Computed values

Q: What does HSE06 give for AgCu₃Te₄Ti in I222, #23?
A: The mean interatomic distance between silver and its 4 nearest neighbouring atoms is 2.770 Å.

Q: What does r2SCAN give for Al₂NiPtTi₂(112̄0) surface in P6̄m2, #187 (6.5 Å thick film)?
A: The ⟨dNN⟩ is 2.514 Å, the film thickness measured between the outermost atomic centers is 4.774 Å and the shortest interatomic distance d_min is 2.352 Å.

Task: estimate the HSE06 result for MgTiZr₂(110) surface in P4/mmm, #123 (6.4 Å thick film).
Answer: calculated band gap 0.00 eV

Q: What does r2SCAN give for Cu₈Rh₂TaTi in P4̄m2, #115?
A: The mass per unit volume is 10.38 g/cc, the ⟨dNN⟩ is 2.495 Å, the mean interatomic distance between tantalum and its 16 nearest neighbouring atoms is 2.810 Å and the mean interatomic distance between titanium and its 16 nearest neighbouring atoms is 2.815 Å.

Task: estimate the HSE06 result for Heusler NbNi₂Sn(110) surface (8.7 Å thick film).
Answer: N(E) within ~0.2 eV of EF 0.400 states/eV per atom

Q: What does PBEsol give for V(La) (q = 0) in GaLaSe₂ in C2, #5 (32-atom host supercell, chemical potentials taken from the elemental phases)?
A: The energy of formation is 5.66 eV.

Task: estimate the PBEsol result for Sn₂SrTe₃(010) surface in C2/m, #12 (6.8 Å thick film).
Answer: workfunction 4.88 eV

Task: estimate the HSE12s result for the (0001) surface of Rb2KAs in P63/mmc (10.7 Å film).
Answer: calculated minimum vertical band gap 0.602 eV